First-principles data

Task: estimate the transition-state theory on ωB97M-V//r²SCAN+rVV10 result for the reaction Si-H* + SiMe3(NMe2) → Si-NMe2* + SiHMe3 (SiMe3(NMe2) = (dimethylamino)trimethylsilane) on β-Si₃N₄(0001) with a mixed termination of Si-H at 6.0 nm⁻² and NH at 6.0 nm⁻² (1.50 nm² cell, gas at 10 Pa) (remark: r2SCAN+rVV10 missed its lab check on sticking probabilities; with estimated vibrations).
Answer: Arrhenius activation energy of the reaction from the adsorbed state (250 °C) 2.20 eV, log10 of the rate constant of the reaction from the adsorbed state in s⁻¹ (250 °C) -11.0, log10 of the reverse rate constant in s⁻¹ (250 °C) -8.7 and log10 of the reaction probability per collision (250 °C) -23.2

Task: estimate the transition-state theory on r²SCAN+rVV10 result for the reaction O-H* + SiMe3(OMe) → O-SiMe3* + MeOH (SiMe3(OMe) = methoxytrimethylsilane) on methylated amorphous SiO2 (a model of SiOCH), with 2.8 Si-CH3 and 1.4 OH per nm² (1.45 nm² cell, gas at 10 Pa) (remark: this method missed its lab check on sticking probabilities; one patch of a glass that a learned potential made; the slab may have a lower form).
Answer: Arrhenius activation energy of the reaction from the adsorbed state (250 °C) 1.40 eV, log10 of the prefactor of the reaction from the adsorbed state in s⁻¹ (250 °C) 11.7, log10 of the rate constant of the reaction from the adsorbed state in s⁻¹ (250 °C) -1.8, log10 of the reverse rate constant in s⁻¹ (250 °C) -2.4 and log10 of the reaction probability per collision (250 °C) -12.5